Computed values

r²SCAN+rVV10 predicts that the etch step *Ti + *OH + HCl(g) → *Ti-Cl + H2O(g) (HCl turning OH into H2O) on hydroxylated anatase-phase TiO2(001) at a terminal OH density of 4.7 nm⁻² (1.28 nm² cell) (remark: not checked against measurements; a better way to the gas may need less) has an overall barrier (largest rise from any state to a later one, desorption included) of 1.64 eV. HSE06 predicts that the point defect Ag(i) in rhombohedral BaO3Ti [R3m] (with the pure elements as reservoirs) (remark: a lower state may be missing; not checked against measurements) has a formation energy with Fermi level in mid gap of 5.48 eV, a most stable charge with Fermi level in mid gap of 1 e, a formation energy with Fermi level at valence band top (charge +3) of -0.07 eV, a formation energy with Fermi level at valence band top (charge +2) of 1.47 eV and a formation energy with Fermi level at valence band top (charge +1) of 3.40 eV. r²SCAN+rVV10 predicts that isolated Co atom on a suspended pristine 1T-TiS2 monolayer (at its deepest site) has a distance from the sheet's mid-plane of 1.09 Å, a Bader charge of Co of 0.41 e, a Hirshfeld moment of Co of 1.20 μB, a net spin moment of 1 μB, a shortest Co-S distance of 2.13 Å and a shortest Co-Ti distance of 2.50 Å. r2SCAN predicts that the 13 O atoms (those within 4 Å of the defect) at an O vacancy with one H 2.2 Å away (charge -1; as H on metal; the missing O was bonded to 1 In and 3 Zn; the metals nearest to the vacant site are Zn at 1.5 Å, In at 1.9 Å, Zn at 2.4 Å, Zn at 2.5 Å and Zn at 3.7 Å) in In-Ga-Zn oxide (amorphous, 2:1:2 metal atomic ratio) (remark: not checked against measurements; a learned potential made the glass; metals trap two of the electrons, and in HSE06 such forms are almost never as stable as charge +1; without the cell's charged background, about 0.2 eV higher per unit of positive charge) has a mean initial-state O 1s binding-energy shift (relative to the same atoms without the defect) of -0.02 eV. LC-ωPBE-D3(BJ)/SMD//B3LYP-D4 with no outer waters gives the aqueous conversion of [Co(C3H4N2)(OH)(H2O)4]²⁺ (octahedral, singlet, ligand bound by 1 ring N, protonated at ring N) to [Co(C3H3N2)(H2O)5]²⁺ (octahedral, quintet, ligand bound by 1 ring N) (balanced by liquid water; ligand, in any protonation state: imidazole) (remark: not checked against measurements) a standard Gibbs energy change at 25 °C of -19.3 kJ/mol. r2SCAN predicts that interstitial Ga in amorphous Si3N4 (charge +1, mean over cells) (remark: a learned potential made the glass; an electronic state is unsure) has a Bader charge of Ga (at the transition state of migration) of 0.87 e. r2SCAN gives monoclinic (P21/c) ZrO2 with Ca on 3.12% of the cation sites and W on 3.12% of the cation sites (stress-free, one quasi-random Zr30CaWO64 cell) (remark: not checked against measurements) an energy relative to the polar Pca21 phase of -44.2 meV per formula unit. r²SCAN + one-dimensional multiphonon theory with HSE06 coupling gives the point defect O(Sb) in GaSb (net spin 1 μB at charge 0 and 0 μB at charge -1, in a metastable form at charge -1) (remark: one charge is never the lowest (negative U); such values missed their lab check badly, and real capture can be far faster) a direct multiphonon capture cross-section at 300 K (electron capture at charge 0) of 4.3e-14 cm². a mean-field microkinetic model on r²SCAN+rVV10//rev-vdW-DF2 (worse than guessing on published processes) gives Ru(EtBz)(CHD)/O3/H2 thermal ALD of Ru on Ru(10-11) (doses: 10 Pa for 2 s then 100 Pa for 10 s then 100 Pa for 10 s, with 5 s purges, PhEt: ethylbenzene, chd: 1,3-cyclohexadiene) (remark: this model missed its lab check; the model has no sink for the precursor's carbon, so any that stays limits growth; saturation is unsure, as dense layers rebuild the surface; self-limited growth) a net Ru growth per cycle (200 °C) of 2.4 atoms/nm², a net Ru growth per cycle (300 °C) of 2.3 atoms/nm² and a net Ru growth per cycle (400 °C) of 1.9 atoms/nm². r²SCAN on HSE06 geometries gives Sn(Hf)–Cu(i) in monoclinic HfO2 (charge 0, spin 1/2, about C1 symmetry, nucleus: Sn with 5 O at 2.03 to 2.21 Å and 1 Cu at 2.45 Å, part of the defect and with the most spin) (remark: this charge is never the stable one) a net spin on the atom (in its Voronoi cell) of 0.333 electrons. one-shot HSE06 on r²SCAN+rVV10 orbitals and geometries gives a free-standing (210) film of 8 cation layers cut from antipolar orthorhombic (Pbca) Hf0.5Zr0.5O2 (indexed on a 10.0 × 5.2 × 5.1 Å cell, Hf and Zr in alternate planes, with 3 H2O taken up on each face per 73 Å² cell) (remark: not checked against measurements; sensitive to the arrangement of H; the k-mesh can miss a band edge) an ionisation energy (face with the higher vacuum level) of 7.02 eV, an ionisation energy (face with the lower vacuum level) of 6.94 eV, an electron affinity (face with the higher vacuum level) of 1.70 eV, an electron affinity (face with the lower vacuum level) of 1.63 eV and a calculated band gap (counting any surface states) of 5.32 eV. r2SCAN predicts that a Zn atom (bonded to 4 O; 4.00 Å from the defect) at interstitial H (charge +1; as a hydroxyl; nearest metals Zn at 2.5 Å, Zn at 2.5 Å, Zn at 2.6 Å, Ga at 3.1 Å and In at 3.6 Å) in In-Ga-Zn oxide (amorphous, 1:3:6 metal atomic ratio) (remark: such values missed their lab check; a learned potential made the glass; includes a lasting rearrangement of the glass; the sign means little, as η is near 1) has a quadrupole coupling C_Q of ⁶⁷Zn of 8.1 MHz and a field-gradient asymmetry η of 0.92. r2SCAN predicts that C(Si)–Ti(Si) in beta-N4Si3 (net spin 0 μB at charge 0 and 1 μB at charge -1, in a metastable form at charge -1) (remark: such energies were too low in their lab check) has a vertical emission energy if radiative (electron capture at charge 0) of 1.17 eV, a vertical photoionization energy (electron release from charge -1) of 2.58 eV, a vertical emission energy if radiative (hole capture at charge -1) of 2.41 eV and a vertical photoionization energy (hole release from charge 0) of 3.82 eV. r2SCAN predicts that S substituting for Mo at the coincidence interface of tetragonal MoSi2(110) with O-terminated α-quartz SiO2(0001) (most stable site, one solute atom per 1.59 nm², matched at 9:7 surface cells, rotated by 19°, SiO2 strained by 4.4% and 4%) (remark: an idealized interface, with no sites tried inside the SiO2; the partner has distorted) has a shortest S-Si distance from the solute of 2.42 Å, a shortest S-Mo distance from the solute of 2.53 Å, a shortest S-O distance from the solute of 3.04 Å, a Bader charge of the S solute of -0.82 e and a Voronoi volume of the S solute of 17.2 Å³. RPBE//r²SCAN+rVV10 predicts that the reaction HCl(g) → Cl(surface) + 1/2 H2(g) on initially bare ZrN(100), after adsorbing 9.5 Cl per nm² (0.84 nm² cell) (remark: not checked against measurements) has a mean reaction energy (from zero up to this coverage) of -1.26 eV. RPBE//rev-vdW-DF2 predicts that the elementary reaction SiH3Cl* → SiH3* + Cl* on Si-terminated WSi2(112) (tetragonal phase) at a preadsorbed Si coverage of 14.5 nm⁻² (1.24 nm² cell) (remark: the surface itself rearranges; the search may have missed a lower arrangement of the layer) has a reverse activation barrier from the separately adsorbed products of 1.90 eV. r²SCAN-D4//rev-vdW-DF2 gives solid Nd(ptac)3(bipy) (molecular crystal, space group P-1, 2 formula units per primitive cell) (remark: the same calculation in rev-vdW-DF2 missed its lab check on differences between like compounds) a static sublimation energy (no vibrations) of 196.6 kJ/mol, a sublimation enthalpy at 298 K (estimated as the static energy minus 2RT) of 191.6 kJ/mol and a D4 dispersion part of the static sublimation energy of 117.3 kJ/mol. HISS predicts that Mg(Ga)–Va(Ga) in GaN (net spin 2 μB at charge +2 and 1 μB at charge +1) (remark: the same atoms are lower as another defect; such values missed their lab check) has a relaxation energy (charge +2, from the geometry of charge +1) of 0.76 eV, a Huang Rhys factor (charge +2, from the geometry of charge +1) of 19, an effective phonon energy (charge +2, along the +2/+1 configuration coordinate) of 36 meV, a relaxation energy (charge +1, from the geometry of charge +2) of 0.77 eV, a Huang Rhys factor (charge +1, from the geometry of charge +2) of 19 and an effective phonon energy (charge +1, along the +2/+1 configuration coordinate) of 37 meV. r²SCAN on r²SCAN+rVV10 geometries predicts that an F atom (in F5Mo; bonded to Mo; F-Mo 1.82 Å; one of 3 alike) of reacted MoF6 (split into F5Mo (on O and Sn) and F (on Sn)) on bare rutile SnO2(110) (coverage 0.78 per nm²) (remark: other products may be lower) has a Bader charge of F (ground state) of -0.53 e and a range of the initial-state F 1s shifts over the like atoms (highest less lowest) of 0.50 eV. r2SCAN predicts that C(As)–H(i) in cubic AsB (charge 0, C3v symmetry, local vibrational mode: the 4th highest of 9) has an isotope shift of the harmonic wavenumber (¹³C in place of ¹²C at the defect's C) of -14.4 cm-1. LC-ωPBE-D3(BJ)/SMD//B3LYP-D4 gives the aqueous Ge(OH)2F-SiH3 + F⁻ reaction (Ge–Si cleavage, SiGe cluster model) (3 further explicit waters, etchant at 1 mol/L, associative path) (remark: this method missed its lab check) a Gibbs energy of the first transition state relative to the separated reactants (Ge-F forms, 25 °C) of 17.1 kJ/mol. ωB97X-D3(BJ) predicts that gaseous Y(CH3O)Cl2 has a dipole moment of 3.34 D. r²SCAN on HSE06 geometries predicts that Hf(Al)–Hf(Al) in corundum (Al2O3) (charge 0, spin 1, about Ci symmetry, nucleus: Al with 6 O at 1.84 to 1.99 Å, 3.27 Å from the atom with the most spin, mean of 2 alike) (remark: the ground state is unsure) has a quadrupole coupling eQVzz/h of ²⁷Al of -2.84 MHz and a net spin on the atom (in its Voronoi cell) of 0.005 electrons. PBEsol predicts that perovskite BaZrO3 with 1 Zn for Zr and 2 La for Ba in 8 formula units (lowest arrangement found, stress-free, space group P1, pseudocubic axes a ≤ b ≤ c) (remark: not checked against measurements; the cell is polar, so this may be a frozen ferroelectric's response; includes local shifts around the defects) has an ionic polarization from formal charges of 7.9 μC/cm². r2SCAN gives a Zn atom (bonded to 4 O; 2.96 Å from the defect) at interstitial H (charge -1; as H on metal; nearest metals Ga at 1.6 Å, Ga at 2.7 Å, Zn at 2.7 Å, Zn at 3.0 Å and Zn at 3.3 Å) in In-Ga-Zn oxide (amorphous, 1:2:1 metal atomic ratio) (remark: such values missed their lab check; a learned potential made the glass; usually not the lowest form at this charge) a quadrupole coupling C_Q of ⁶⁷Zn of 18.5 MHz and a field-gradient asymmetry η of 0.47. HISS predicts that C on Si's site next to In on Si's site in diamond cubic Si [Fd-3m] (net spin 1 μB at charge 0 and 0 μB at charge -1) (remark: this method missed its lab check) has a transition level above valence band (0/-1) of 0.18 eV and a transition level below conduction band (0/-1) of 1.24 eV. HSE06 gives the point defect Sn(Mg) in Al2MgO4 spinel (with the pure elements as reservoirs) (remark: not checked against measurements) a formation energy with Fermi level in mid gap of 5.27 eV, a most stable charge with Fermi level in mid gap of 2 e, a formation energy with Fermi level at valence band top (charge +2) of -1.91 eV, a formation energy with Fermi level at valence band top (charge +1) of 2.19 eV and a formation energy with Fermi level at valence band top (charge 0) of 6.73 eV. PBEsol on r²SCAN geometries gives the point defect In(C) in CNTi2 [I4_1/amd] (an ordered alloy) (remark: not checked against measurements) a solution energy (against bulk In and diamond) of 8.13 eV. r²SCAN with HSE06 band edges gives the point defect C(i) in Al3InP4 [P-43m] (an ordered alloy) (remark: a lower state may be missing; a charge may not be stable) a zero phonon line (hole capture at charge 0) of 1.43 eV, a relaxation energy (hole capture at charge 0) of 0.17 eV, a mean phonon energy (hole capture at charge 0) of 47 meV, a lower bound on the Huang Rhys factor (hole capture at charge 0) of 3.6, a classical barrier to nonradiative capture (hole capture at charge 0) of 2.38 eV and an emission width at 300 K (hole capture at charge 0) of 0.25 eV. r2SCAN predicts that Ca on Al's site next to a vacancy of N in wurtzite AlN [P63mc] (net spin 1 μB at charge +1 and 0 μB at charge 0) (remark: such values missed their lab check) has an emission width at 0 K (electron capture at charge +1) of 0.51 eV. r²SCAN ΔSCF predicts that an O atom (neighbours Ga at 1.95 Å (which has 4 O), Zn at 2.04 Å (4 O), In at 2.20 Å (5 O), In at 2.29 Å (7 O); 2.91 Å from the defect) at an O vacancy holding one H (charge -1; as H on metal; the missing O was bonded to 1 In, 1 Ga and 2 Zn; nearest metals Ga at 1.8 Å, Zn at 1.8 Å, In at 2.4 Å, Zn at 2.4 Å and Ga at 2.6 Å) in In-Ga-Zn oxide (amorphous, 3:2:1 metal atomic ratio) (remark: not checked against measurements; a learned potential made the glass; it may ionize in a larger cell; metals trap two of the electrons, and in HSE06 such forms are almost never as stable as charge +1; without the cell's charged background, about 0.2 eV higher per unit of positive charge) has a core-level O 1s binding-energy shift (relative to its element's mean in the defect-free film) of 0.06 eV. ωB97M-V/C-PCM//B3LYP-D4 gives the Si-Si oxidation step for Si in NH3/H2O2/H2O solution (cluster model: SiH2F-SiH3) (3 further explicit waters, etchant at 1 mol/L, its parts already together, multistep oxidation) (remark: this method missed its lab check) a Gibbs energy barrier at 25 °C (largest rise from the reactants or any minimum reached first) of 39.9 kJ/mol and a log10 of the Eyring rate per bond in s⁻¹ (25 °C, 1 mol/L of preassociated etchant) of 5.8.